First-principles data

formula  symmetry  functional  states at the Fermi level [per eV per atom]
CuIr$_2$Sc$_4$  R$\bar{3}$m  DFT (r2SCAN)  0.62